First-principles data

When Cd₃SbI₃ [Pm] is calculated with DFT-LDA, the theoretical energy gap is 0.58 eV.